Ge on N's site in wurtzite GaN [P63mc] (net spin 1 μB at charge +4 and 2 μB at charge +3, in a metastable form at charge +4) was studied in r2SCAN (remark: it has rearranged away from the named sites; one charge is never the lowest (negative U); the same atoms are lower as another defect; the spin is unsure; a lower electronic state was found; one vibration describes it poorly; one charge would lose its carrier to a band; such barriers missed their lab check, and real ones can be far lower), where its hole capture barrier Eb (classical, CCD, initial charge state q = +3) equals 0.54 eV.
A substitutional Se impurity at the O site (Se_O) in monoclinic HfO2 [P21/c] (3-fold Hf-coordinated O site, mean distance 2.08 Å, total magnetic moment 1 μB for q = +1 and 0 μB for q = 0) was studied in r2SCAN (remark: it has rearranged away from the named sites; one charge is never the lowest (negative U); from an extrapolated curve; such barriers missed their lab check, and real ones can be far lower), where its electron capture barrier Eb (classical, CCD, initial charge state q = +1) equals 0.92 eV.
Within HSE06, the Al vacancy (V_Al) in AlN (total magnetic moment 3 μB for q = 0 and 2 μB for q = -1) (remark: the carrier changes its orbital on the way; such barriers missed their lab check, and real ones can be far lower) is found to have a hole capture barrier Eb (classical, CCD, initial charge state q = -1) of 0.93 eV and a Marcus barrier for hole capture in charge state -1 of 0.73 eV.
A substitutional Ru impurity at the Zr site (Ru_Zr) in monoclinic ZrO2 (μ_tot(q = -3) = 1 μB, μ_tot(q = -4) = 0 μB, q = -4 in a metastable atomic configuration) was studied in HSE06 (remark: one charge is never the lowest (negative U); it has rearranged away from the named sites; such barriers missed their lab check, and real ones can be far lower), where its electron capture barrier Eb (classical, CCD, initial charge state q = -3) equals 0.12 eV and its nonradiative electron capture barrier in the Marcus approximation, charge state -3 before capture equals 0.10 eV.